Ti2MoTc2Co (space group P-3m1) by r2SCAN => bulk modulus 220 GPa
Ta4GaSiB4 (space group P2/c) by r2SCAN => volumetric mass density 12.30 g cm⁻³, energy above the lowest-energy combination of other phases 64 meV/atom, atomisation energy per atom 7.02 eV per atom, density of states at the Fermi level 0.16 per eV per atom
MnAg3In2 (space group Pm) by PBEsol => highest magnetic moment on any atom 3.84 μ_B, magnetization 0.00 T, magnitude of the spin polarization at the Fermi level 0.00 %, lowest energy among non-FM spin configurations, referenced to FM -29 meV per magnetic atom
(110) PrCuAl3 surface (space group I4mm) by r2SCAN => surface energy 1.47 J m-2
(01-12) Ho2ScHfRe6Os2 surface (space group P3m1) by r2SCAN => surface energy 2.64 J m-2
Y11MnGa20O48 (space group C2) by r2SCANh => calculated minimum direct band gap 2.34 eV, volumetric mass density 5.80 g cm⁻³
Tl2BaSiS4 (space group P21/c) by r2SCAN+rVV10 => volumetric mass density 5.37 g cm⁻³, energy above the lowest-energy combination of other phases 9 meV/atom, atomisation energy per atom 4.19 eV per atom
(100) Sn2GeS3 surface (space group Pnma), against: TiO2 by r2SCAN+rVV10 => ionization energy (IE) calculated with a semilocal XC functional 4.36 eV, semilocal EA 3.44 eV